First-principles data

## otherwise clean Si0.5Ge0.5(001)-2×1, strained to the lattice of Si (−2.0%), reaction H* + H* → H2(g) (recombinative desorption) at neighbouring atoms of two dimers in one row (Ge-H and Ge-H), 2.36 nm² cell
HSE06-D3(BJ)//r2SCAN+rVV10 results
remark: not checked against measurements; a state with two lone dangling bonds may have a lower, spin-polarized form; one random arrangement of the alloy
reaction energy (to the separated products): 0.95 eV
reaction energy (to the adsorbed products, before desorption): 0.84 eV
desorption energy of the gaseous product: 0.11 eV

## B2* dissociation to 2 B* on Ir(111)
optB88-vdW//rev-vdW-DF2 results
remark: not checked against measurements
reaction energy (each species adsorbed separately): -0.16 eV